With EV93, we obtain for a (11-20) slab of Hg2Zn2SeTe3 (P3m1, no. 156) (8.7 Å film) a conduction band minimum below the vacuum level of 3.63 eV.

With vdW-DF-cx, we obtain for the (10-10) surface of wurtzite CdTe (P63mc) (15.8 Å film) a conduction band minimum below the vacuum level of 4.28 eV. As measured, CdTe (F-43m) has an electron affinity of 4.5 eV (300 K).

With DFT-PBEsol, we obtain for a (100) slab of Sc3InN4 (I4/mmm, no. 139) (4.5 Å film) a conduction band minimum below the vacuum level of 2.60 eV.

With LAK, we obtain for a (001) slab of Pb2CdS3 (Immm, no. 71) (18.2 Å film) a conduction band minimum below the vacuum level of 3.43 eV.

Calculations on a (11-20) slab of KTlAu2Te2 (P-3m1, no. 164) (4.7 Å film) with hybrid DFT (HSE06) yield a conduction band minimum below the vacuum level of 3.35 eV.

With DFT-PBEsol, we obtain for the (100) surface of La2SnSe5 (Pbam) (4.0 Å film) a conduction band minimum below the vacuum level of 5.09 eV.

Calculations on a (100) film of Fr4OCl2 (about 14 Å thick (on the ordered crystal's own axes)) with DFT (r2SCAN) yield a conduction band minimum below the vacuum level of 1.35 eV.

Calculations on Te_Cl in a sheet of scandium oxychloride (ScOCl) (1 in 8) with hybrid DFT (HSE06) (remark: doubtful) yield a conduction band minimum below the vacuum level of 5.49 eV.

Calculations on the (100) surface of Cd4SnSe5 (I4/mmm) (8.0 Å film) with EV93 yield a conduction band minimum below the vacuum level of 3.52 eV.

Calculations on a sheet of HfZrS2Se2 (C2/m, no. 12) (1 layer) with rVV10 yield a conduction band minimum below the vacuum level of 5.24 eV.

Calculations on the (110) surface of HfV2O6 (C2/m) (12.9 Å film) with r2SCAN+D3(BJ) yield a conduction band minimum below the vacuum level of 4.40 eV.

Calculations on a (010) slab of AgSbSe (Pnma, no. 62) (4.3 Å film) with MS-B86bl yield a conduction band minimum below the vacuum level of 4.44 eV.

With DFT (r2SCAN), we obtain for a sheet of tungsten difluoride dioxide (WO2F2) (remark: doubtful) a conduction band minimum below the vacuum level of 9.36 eV.

Calculations on the (100) surface of Sr2AlBiO6 (I4/m) (8.3 Å film) with DFT-PBEsol yield a conduction band minimum below the vacuum level of 5.61 eV.

Calculations on a (100) film of Fr2SnI4 (about 9 Å thick (on the ordered crystal's own axes)) with HISS yield a conduction band minimum below the vacuum level of 3.29 eV.

Calculations on a (100) slab of KSnH (Ama2, no. 40) (7.0 Å film) with DFT-PBEsol yield a conduction band minimum below the vacuum level of 1.62 eV.

With HISS, we obtain for a (11-20) slab of Mg2Cd3S5 (R-3m, no. 166) (5.6 Å film) a conduction band minimum below the vacuum level of 4.61 eV.

With WC, we obtain for a (100) slab of Pb4S3Se (Pmmn, no. 59) (4.2 Å film) a conduction band minimum below the vacuum level of 2.93 eV.

With DFT-PBEsol, we obtain for a (001) slab of potassium tetrachloroaurate (KAuCl4) (P21/c, no. 14) (18.1 Å film) a conduction band minimum below the vacuum level of 4.97 eV.

Calculations on a (100) slab of Mg2HfO4 (C2/m, no. 12) (15.8 Å film) with hybrid DFT (HSE06) yield a conduction band minimum below the vacuum level of 1.76 eV.

Calculations on a sheet of PdSe6I2 (P-1, no. 2) (1 layer) with DFT (LDA) yield a conduction band minimum below the vacuum level of 4.45 eV.

Calculations on a (010) slab of RuSbAs (P21/c, no. 14) (12.8 Å film) with DFT (r2SCAN) yield a conduction band minimum below the vacuum level of 4.80 eV.

With N12-SX, we obtain for a sheet of SrS2O6 (R3) (2 layers) a conduction band minimum below the vacuum level of 1.61 eV.

Calculations on the (001) surface of MoSi2O6 (C2/c) (7.3 Å film) with DFT (r2SCAN) yield a conduction band minimum below the vacuum level of 5.91 eV.

Calculations on a (110) slab of MgLa2O4 (Cmce, no. 64) (7.5 Å film) with hybrid DFT (HSE06) yield a conduction band minimum below the vacuum level of 1.18 eV.

Calculations on Va_Se^0 in a sheet of Mo2SSeTe2 (36-atom cell) with DFT-PBEsol (remark: doubtful) yield a conduction band minimum below the vacuum level of 4.31 eV.

With hybrid DFT (HSE06), we obtain for a (001) slab of thallium triiodide (TlI3) (Pnma, no. 62) (14.4 Å film) a conduction band minimum below the vacuum level of 4.12 eV.

With hybrid DFT (HSE06), we obtain for a (010) slab of In3Al2P5 (C2/m, no. 12) (3.7 Å film) (remark: doubtful: this k-mesh is coarse for a metal) a conduction band minimum below the vacuum level of 4.42 eV.

With r2SCAN+D3(BJ)-ATM, we obtain for a sheet of ScPoBr (Pmmn, no. 59) (1 layer) a conduction band minimum below the vacuum level of 4.41 eV.

With hybrid DFT (HSE06), we obtain for a neutral Cr vacancy in a sheet of Cu2CrS4 (28-atom cell) (remark: doubtful) a conduction band minimum below the vacuum level of 5.30 eV.

Calculations on a (100) slab of GaAl4P2As3 (I-4m2, no. 119) (7.9 Å film) with HISS yield a conduction band minimum below the vacuum level of 4.04 eV.

Calculations on a (001) slab of Ca3FeN3 (Cmcm, no. 63) (7.4 Å film) with DFT (r2SCAN) yield a conduction band minimum below the vacuum level of 2.98 eV.